Computed values

When O on C's site next to a vacancy of C in C (Fd-3m) (charge 0, spin 1, about C3v symmetry) is calculated with hybrid DFT (HSE06), the total carbon spin population is 1.99 electrons and the total oxygen spin population is 0.01 electrons. When Ge on S's site in 3R-MoS2 (R3m) (on the 3a site with 3 Mo neighbours at a mean 2.40 Å, in the growth that favours it most, with chemical potentials relative to the elements of -0.18 eV for Ge and -1.4 eV for S) is calculated with r2SCAN+rVV10 with HSE06 band edges (remark: not converged with the cell's size; not checked against measurements), the formation energy at the VBM for charge state 0 is 2.16 eV. We ran RPBE-D3//r2SCAN+rVV10 on trifluoroacetylacetone (enol) adsorbed on α-cristobalite SiO2(101) with 2.4 OSiMe3 and 2.4 OH per nm² (coverage 0.61 per nm², intact) (remark: not checked against measurements; distant slab atoms move, so it may depend on the cell's size; one of several forms of this termination; at best metastable, as a reacted form is lower in r2SCAN+rVV10) and found that its Ead (negative values indicate attraction to the surface) is -0.59 eV. We ran CCSD(T)//ωB97X-D3(BJ) on the polar dissociation of an isolated ZnCl₂(OH₂) molecule to ZnCl(OH₂)⁺ and Cl⁻ by electron impact (remark: not checked against measurements) and found that its thermochemical reaction threshold ΔE(0 K) is 7.78 eV. When the reaction Al* + PMe3(g) → Al(PMe3)* at a top Al atom (originally bonded to 5 F) on glassy AlF₃ (1.39 nm² cell) is calculated with rev-vdW-DF2//r2SCAN+rVV10 (remark: not checked against measurements; a state may be metastable; one site of one small amorphous model), the ΔE_rxn for the ligand-uptake step is -1.08 eV. We ran PBEsol ΔSCF on r2SCAN geometries on a W atom (bonded to 2 O at 2.25 to 2.33 Å and 6 W at 2.59 to 3.26 Å; in the electrode's outer plane) in a stack of W(110)/a-Al₂O₃/W(110) (+6.2 O/nm²) (remark: atoms' shifts narrowly missed their lab check; one small model of the interface; the stack has a lower, rebuilt form) and found that its W 4f7/2 core-level binding energy referenced to EF and calibrated against one experimental peak is 31.31 eV, its W 4f binding energy shift relative to the average peak position in the electrode interior is 0.15 eV, its initial-state (IS) term of the W 4f core-level shift (CLS) with the mean line inside the electrode set to zero is 0.34 eV and its final-state relaxation contribution to the W 4f binding-energy shift with respect to the average line inside the electrode is -0.19 eV. When Hf₀.₅Zr₀.₅O₂:Ti (Pca2₁, Ti on 3.12% of cation sites) (stress-free, one quasi-random Zr16Hf15TiO64 cell, uniform polarization reversal through the tetragonal structure) is calculated with r2SCAN+rVV10 (remark: this method missed its lab check; real films switch at far lower fields), the Ec (intrinsic, max. path slope, forward) is 13.9 MV/cm and the backward intrinsic coercive field (maximum-slope estimate from the switching path) is 13.6 MV/cm. When NHNH* → NHN* + H* on Ir(111) is calculated with optB88-vdW//rev-vdW-DF2 (remark: the same calculation in rev-vdW-DF2 missed its lab check), the activation energy (Ea) relative to the adsorbed reactant state is 0.88 eV and the transition-state level on the energy profile, with the gas-phase reactant as zero is -1.18 eV. We ran DFT (r2SCAN) on wurtzite Al0.67Sc0.33N with B on 16.7% of the cation sites ((0001) film at -2% biaxial strain, one quasi-random Al24Sc16B8N48 cell) (remark: the same calculation in r2SCAN+rVV10 missed its lab check) and found that its squared thickness-mode coupling factor k_t² is 7.1 %. When lone ruthenium atom on a free-standing one-layer 1T-HfS₂ membrane with two S vacancies, one in each face and as near each other as possible is calculated with r2SCAN+rVV10 (remark: not checked against measurements; leaving the opening costs more), the energy barrier for passing through the monolayer from the landing site is 1.66 eV. We ran RPBE + transition-state theory with r2SCAN vibrations on Al on Ni's site paired with one Ni vacancy in Al3Ni (Pnma) (remark: the same calculation in r2SCAN missed its lab check on diffusion in compounds; a lower path may exist) and found that its log10 of the defect diffusion coefficient along the b axis in cm²/s at 300 °C is -18.6. We ran optB88-vdW//rev-vdW-DF2 on NO adsorbed on Ru(0001) (remark: the same calculation in rev-vdW-DF2 missed its lab check on binding energies) and found that its free energy of adsorption with harmonic vibrational contributions at 200 °C and 10 Pa is -1.57 eV, its free energy of adsorption with harmonic vibrational contributions at 300 °C and 10 Pa is -1.32 eV and its free energy of adsorption with harmonic vibrational contributions at 400 °C and 10 Pa is -1.07 eV. When an In atom (bonded to 6 O at 2.09 to 2.41 Å) in InGaZnO₄ (amorphous, low density, 5.24 g/cm³) (defect-free, quenched sample 7) is calculated with r2SCAN with semicore states (remark: such values missed their lab check, which had only other elements; a learned potential made the glass), the ¹¹⁵In nuclear quadrupole coupling constant (C_Q) is -235 MHz. We ran r2SCAN+rVV10 on planar-constrained hexagonal h-GaN with 16.7% of the cations replaced by Mg and 16.7% by Ti (stress-free, one quasi-random Ga32Mg8Ti8N48 cell) (remark: not checked against measurements) and found that its unit-cell edge length a is 3.381 Å and its lattice parameter c is 4.504 Å. We ran B2GP-PLYP-D3(BJ)//ωB97X-D3(BJ) on the gas-phase DI channel e⁻ + CrO₂F → 2e⁻ + CrOF⁺ + O (remark: not checked against measurements; spin-contaminated) and found that its thermochemical reaction threshold ΔE(0 K) is 13.17 eV. We ran r2SCAN+rVV10 on O-deficient, Y-doped monoclinic HfO₂ (P21/c), 6.25% of cation sites holding Y and 1.56% of O sites empty for charge neutrality (clamped to the polar phase's (001) plane at -3% biaxial strain, in its own lowest orientation, one quasi-random Hf30Y2O63 cell) and found that its mean atomic charge of Y from Bader analysis is 2.21 e, its mean atomic charge of Hf from Bader analysis is 2.71 e and its mean atomic charge of O from Bader analysis is -1.36 e. We ran hybrid DFT (HSE06) on the V_O–V_O pair in sinoite (disilicon dinitride oxide) (in its lowest form at each charge) (remark: the supercell may bias an open shell's anisotropy; not checked against measurements) and found that its (0/-1) charge transition level above the VBM at -1.5% hydrostatic volume change is 5.246 eV, its (0/-1) charge transition level above the VBM at +1.5% hydrostatic volume change is 5.157 eV, its thermodynamic transition level ε(0/-1) relative to the valence band maximum under -2% biaxial strain in the (001) plane is 5.344 eV, its thermodynamic transition level ε(0/-1) relative to the valence band maximum under +2% biaxial strain in the (001) plane is 5.191 eV, its thermodynamic transition level ε(0/-1) relative to the valence band maximum, uniaxial stress along [100] giving -1% strain is 5.221 eV and its thermodynamic transition level ε(0/-1) relative to the valence band maximum, uniaxial stress along [100] giving +1% strain is 5.173 eV. We ran CCSD(T)//ωB97X-D3(BJ) on the gas-phase reaction Si(CH3)3(N(CH3)2) + Si(NH2)4 → Si(CH3)3(NH2) + Si(NH2)3(N(CH3)2) (second reactant: a molecular model of an amino group; surface modeled: silicon nitride) (remark: not checked against measurements) and found that its ΔH_rxn at 298 K is 3.0 kJ mol⁻¹. We ran r2SCAN-D4//ωB97X-D3(BJ) on the gas-phase dissociative electron attachment e⁻ + P(NCO)3 → P(NCO)2⁻ + NCO (remark: not checked against measurements) and found that its thermochemical reaction threshold ΔE(0 K) is 1.90 eV. When a Ge dangling bond back-bonded to three Si atoms near the SiO₂/relaxed Si₀.₇₅Ge₀.₂₅(001) interface (0.5 Å into the Si0.75Ge0.25 from interface 2, total charge 0, reaction: Ge• + H2 → Ge-H + H) is calculated with RPBE (remark: one path at one site in one model; the end was held apart, and is no minimum; the same calculation in HSE06 missed its lab check), the ΔE_rxn is 1.62 eV. We ran RPBE on rescaled r2SCAN geometries on a freestanding 4.97 nm thick membrane with (0001) surface orientation, made of osmium (Os) (#194) (23 atomic layers, 300 K, current along [11-20]) (remark: not checked against measurements) and found that its Sharvin conductance per unit width is 78.2 G₀/nm, its ballistic conductance per unit cross-sectional area is 1.21 ×10¹⁵ S/m², its specific ballistic conductance (G/A) divided by its bulk value is 1.03 and its conductivity normalised by its bulk value at the same constant τ is 0.972. When a surface Si atom (bonded to Cl and 2 Si, and to O of the adsorbate; 1.9 Å below the adsorbate-free surface's top heavy atom; one of 2 alike) beside reacted N2O (split into N2 (with no bond to the surface) and O (on Si)) on Si(100)-(2×1) with the dangling bond of every dimer atom saturated by one Cl (coverage 0.85 per nm²) is calculated with r2SCAN+rVV10 (remark: other products may be lower), the bond distance R(Si–Cl) is 2.04 Å, the internuclear distance of the silicon-silicon bond is 2.35 Å and the d(Si–O_ads) is 1.64 Å. We ran DFT (PBEsol) on (0001) cleavage with H occupying interstitial sites on the fracture plane in cobalt (Co) (#194) (9.56 H per nm² or 1 per 2 primitive cells of the plane, neutral cell, cut between atomic planes 1.98 Å apart, with H in the crystal before cleaving) and found that its net Bader charge of hydrogen is -0.26 e, its minimum H-Co distance is 1.775 Å, its μ(H) is 0.02 Bohr magnetons and its expansion perpendicular to the sheet is 0.09 Å. We ran HSE06 on r2SCAN geometries on a Ga atom (neighbours O at 1.88, 1.90, 1.98 and 2.01 Å; H at 1.67 Å; nearest metal Ga at 2.95 Å; 1.67 Å from the defect) at an O vacancy holding one H (charge -1; as H on metal; the missing O was bonded to 1 In and 3 Ga; nearest metals Ga at 1.5 Å, Ga at 2.1 Å, Ga at 2.1 Å, In at 2.3 Å and In at 3.5 Å) in a-InGaO (In:Ga = 1:5) (remark: such values missed their lab check; a learned potential made the glass; metals trap two of the electrons, and in HSE06 such forms are almost never as stable as charge +1) and found that its C_Q (e²qQ/h) of ⁷¹Ga is 17.3 MHz and its asymmetry parameter η of the electric field gradient tensor is 0.22.